DFT results

## C4Cl3CoO4Si in R3, no. 146
HSE06+D3 results
remark: doubtful
average electron effective mass: 8.66 m_e